At the r2SCAN with hybrid band edges level, amorphous Zr0.6Al0.4O1.54N0.17 on GaN (remark: a learned potential made the glass) shows a hole injection barrier of 0.642 eV.
At the r2SCAN+rVV10 level, Pna21 ZnCl2(100) on I4/mcm SrS2(100) shows a W_sep of 1.01 J m⁻², a shortest distance across the interface of 2.25 Å and an interface dipole potential step ΔV of 0.563 eV.
According to r2SCAN+rVV10, Fm-3m Co2MnSi(110) on Fm-3m Pt(110) has a W_sep of 4.70 J m⁻², a shortest distance across the interface of 2.45 Å and a CPD of -0.647 eV.
According to r2SCAN+rVV10, P-3m1 Ge2As2Te5(0001) on F-43m InP(111)A, fit 2 has a W_sep of 0.450 J m⁻², a shortest distance across the interface of 3.12 Å and an interface dipole potential step ΔV of -0.0779 eV.
According to r2SCAN+rVV10, orthorhombic YSi(010)/orthorhombic AlTaO4(001) (remark: this method failed a lab check: work of separation) has a W_sep of 1.54 J m⁻².
At the dielectric-dependent PBE0 level, a-TaO2.14N0.24 deposited on GaN (remark: a learned potential made the glass) shows a calculated Eg (insulator) of 4.78 eV.
At the r2SCAN+rVV10 level, tetragonal CuAlSe2(101)/SiO2(100) (P4_12_12) shows a shortest distance across the interface of 1.67 Å.
According to r2SCAN+rVV10 with HSE06 band edges, the orthorhombic FeAl6(100)/cubic Y2O3(110) interface (remark: this method failed a lab check: a barrier's change between two metals on one substrate) has an n-type Schottky barrier height of 1.38 eV and a p-type Schottky barrier height of 4.30 eV.
According to r2SCAN+rVV10, cubic CdS(110)/tetragonal CuGaSe2(101) has a W_sep of 0.531 J m⁻², a shortest distance across the interface of 2.18 Å and an interface dipole potential step ΔV of 0.289 eV.
At the r2SCAN+rVV10 with HSE06 band edges level, a cubic ZnS(100)/normal spinel MgIn2S4(100) junction shows a valence band offset Ev(ZnS) − Ev(MgIn2S4) of 0.0960 eV and a conduction band offset Ec(ZnS) − Ec(MgIn2S4) of 0.773 eV.
According to r2SCAN+rVV10 with HSE06 band edges, Sb(0001) on top of NaTaO3(120) (orthorhombic perovskite structure) has an n-type Schottky barrier height of 0.219 eV.
According to r2SCAN+rVV10 with HSE06 band edges, the cubic ScAl3(100)/cubic BP(100) interface (remark: this method failed a lab check: a barrier's change between two metals on one substrate) has an n-type Schottky barrier height of 1.27 eV and a p-type Schottky barrier height of 0.683 eV.